Calculated properties

Task: estimate the r2SCAN result for the Be_Zn defect in ordered inverse spinel Zn2SnO4 in P4122 (lattice site of multiplicity 4 and Wyckoff letter a, bonded to 6 O, bond lengths averaging 2.13 Å).
Answer: beryllium Bader net charge at a total defect charge of 0 1.77 e